DFT results

1. Sr₃(BO₃)As (space group #194): r2SCAN shifted to the HSE06 gap optical absorption edge at 1 μm⁻¹ (direct transitions only) 2.98 eV, calculated absorption onset energy minus bandgap 0.21 eV, optical absorption edge at 10 μm⁻¹ (direct transitions only) 3.22 eV, direct contribution to the absorption coefficient at 589 nm 0.00 per μm, η_max of an ideal 0.5 μm thick solar cell (direct transitions only) 4.4 %
2. ordered MgTe₀.₇₅Se₀.₂₅ (space group #115): r2SCAN+rVV10 shifted to the HSE06 gap optical absorption edge at 1 μm⁻¹ (direct transitions only) 3.15 eV, calculated absorption onset energy minus bandgap 0.09 eV, optical absorption edge at 10 μm⁻¹ (direct transitions only) 4.33 eV, direct contribution to the absorption coefficient at 589 nm 0.00 per μm, η_max of an ideal 0.5 μm thick solar cell (direct transitions only) 3.1 %
3. NaAuF₆ (sodium gold fluoride) (space group #148): r2SCAN shifted to the HSE06 gap optical absorption edge at 1 μm⁻¹ (direct transitions only) 4.59 eV, calculated absorption onset energy minus bandgap 0.05 eV, optical absorption edge at 10 μm⁻¹ (direct transitions only) 4.77 eV, direct contribution to the absorption coefficient at 589 nm 0.00 per μm, η_max of an ideal 0.5 μm thick solar cell (direct transitions only) 0.0 %
4. CsSbH2Cl8 (space group P-1): r2SCAN+rVV10 shifted to the HSE06 gap optical absorption edge at 1 μm⁻¹ (direct transitions only) 3.56 eV, calculated absorption onset energy minus bandgap 0.16 eV, optical absorption edge at 10 μm⁻¹ (direct transitions only) 4.00 eV, direct contribution to the absorption coefficient at 589 nm 0.00 per μm, η_max of an ideal 0.5 μm thick solar cell (direct transitions only) 1.0 %